{"compound": "a Si dangling bond (backed by three O) with added OH near the interface of SiO2 on Si0.75Ge0.25(001) strained to Si", "system": "3.6 Å into the amorphous SiO2 from interface 2", "method": "HISS", "remark": "one site in one model; shallow levels aren't counted; a lower structure may be missing", "defect charge q stable over the whole Si0.75Ge0.25 bandgap [e]": 0.00}